[PET-MAD-S 1.6 (machine-learned potential)] In5AlAs3Sb3 (Pm), Pb dopant on an In site (site 4 of 5), site fraction 1/10: substitution energy E_sub = 0.95 eV
[r2SCAN] V4SnC2Se (P-6m2), (11-20) surface plane, 4.6 Å thick layer: theoretical VBM–CBM gap = 0.00 eV
[HSE06] InGa3BP5 (Cm): theoretical VBM–CBM gap = 0.88 eV
[r2SCAN] W2RuNi (P4/mmm), Cu dopant on a Ni site, site fraction 1/8: substitution energy E_sub = 0.64 eV
[optB86b-vdW] CsZn4P3 (P4/mmm), Ba dopant on a Cs site, site fraction 1/4 (remark: doubtful: it includes the strain energy of another functional's geometry): substitution energy E_sub = -0.78 eV
[MVS] Fe2Ir3Zn (P4/mmm), (1 1 0) surface plane, 7.6 Å thick layer: total magnetic moment per atom = 1.43 μ_B/atom
[LDA] Ca2RuH6 (Fm-3m), Li dopant on a Ca site, site fraction 1/8: total spin moment m_s of the cell = 1 μB, largest local magnetic moment (spin contribution) = 0.223 μB
[HISS] RhAl3S6 (R-3), (11-20) surface plane, 12.0 Å thick layer: electron affinity (EA) = 5.42 eV
[r2SCAN] β-aluminium titanate, Mo dopant on a Ti site, site fraction 1/6: total spin moment m_s of the cell = 2 μB
[r2SCAN] RhPd4Ni4 (I4/mmm): average volume per atom = 13.1 Å3/atom
[SOGGA] ordered In0.2Al0.8P0.6Sb0.4 (R3m), (11-20) surface plane, 6.2 Å thick layer (remark: doubtful: it includes the strain energy of another functional's geometry): surface formation energy = 0.72 J m-2
[r2SCAN+D3(BJ)] Hf2WIrO8 (Cmmm), neutral B interstitial, 24-atom cell, from the pure elements (remark: doubtful): formation enthalpy = 0.95 eV
[BLYP] Ti4IrCo (P4/mmm), (1 0 1) surface plane, 11.5 Å thick layer (remark: doubtful: it includes the strain energy of another functional's geometry): surface formation energy = 1.90 J m-2
[HSE06] LaYAgAl (P4mm): mean density of states in a window of roughly ±0.4 eV centred on E_F = 0.550 states/eV per atom
[r2SCAN+SOC] Hf2ZrTaSi2 (Fmm2), Nb dopant on a Hf site, site fraction 1/12 (remark: doubtful: it includes the strain energy of another functional's geometry): substitution energy E_sub = 0.29 eV
[r2SCAN] CoRh2Te4, slab model of the (001) surface, film thickness ~12 Å, plane indexed on the ordered lattice: mean density of states in a window of roughly ±0.2 eV centred on E_F = 0.570 states/eV per atom, spin polarization near the Fermi level = 0.44 %, largest local magnetic moment (spin contribution) = 1.347 μB
[PET-OMAD-S (machine-learned potential)] Cu2ZnSiSe2Te2 (Fmm2): average volume per atom = 23.4 Å3/atom
[BLYP] AgCu2I4 (I-4): mean density of states in a window of roughly ±0.4 eV centred on E_F = 0.763 states/eV per atom
[LDA] NaGeP (P63mc), (11-20) surface plane, 3.6 Å thick layer: theoretical smallest valence-to-conduction band gap at the same k-point = 1.052 eV
[r2SCAN] Ti4TaAl5 (P2/m), (1 1 0) surface plane, 7.7 Å thick layer: surface formation energy = 2.20 J m-2
[r2SCAN+rVV10] InMnF3 (C2/m), (1 0 0) surface plane, 16.2 Å thick layer (remark: not the ground state; doubtful: it includes the strain energy of another functional's geometry): surface formation energy = 0.33 J m-2
[OFR2] PbRu2O6 (P-31m), neutral O monovacancy, 27-atom supercell, referenced to the pure elements (remark: doubtful: it includes the strain energy of another functional's geometry): formation enthalpy = 2.99 eV
[HSEsol] Sr2Pd4GeBi3 (P-4m2), neutral Pd monovacancy (site 2 of 3), 30-atom simulation cell: mean density of states in a window of roughly ±0.4 eV centred on E_F = 0.432 states/eV per atom
[PBEsol] Nb2MoCu (P4/mmm), neutral Cu-on-Nb antisite defect, 32-atom supercell, referenced to the pure elements: formation enthalpy = 0.96 eV